DFT results

Calculations on hexagonal CrN3Ta2 in P-62m (at 6 gigapascals) with PBEsol yield a calculated energy gap of 0.0 eV.

With GW (G0W0 from PBE), we obtain for hexagonal AsBa2Cl2Cs in P-6m2 (uniaxial [11-20] strain of +0.75%) a calculated energy gap of 1.8 eV.

Calculations on CaPbCrNbO6 in F-43m with PBE0 yield a calculated energy gap of 3.9 eV.

With PBE+D3(BJ), we obtain for trigonal ReS2Se2W in P3m1 (at 1.5 gigapascals) a calculated energy gap of 0.0 eV.

With HSE06@PBE, we obtain for BaZrSi2O7 in Imma a calculated energy gap of 4.1 eV.

With LAK, we obtain for monoclinic GePt3Si3Zr in Pm ((001) biaxial strain, ε = -2%) a calculated energy gap of 0.0 eV.

With RPBE, we obtain for Hg2HfSe4 in I-4 a calculated energy gap of 1.0 eV.

Calculations on trigonal CdHgSe4Zn2 in P3m1 with PBE0 yield a calculated energy gap of 1.5 eV.